Simulation summary

titanium aluminide (TiAl) in P-6m2, #187; PET-OMat-S (machine-learned potential); wavenumber of the lowest-lying optical phonon at the Brillouin zone centre (negative if imaginary): 198.0 cm⁻¹
CN2Ta3 in C2/m, #12, -1% uniaxial strain along [100]; r²SCAN; density of states within about 0.4 eV of the Fermi energy: 0.343 states/eV per atom; energy relative to the unstrained structure: 1.472 meV per atom; uniaxial stress σ (positive in tension): -3.873 GPa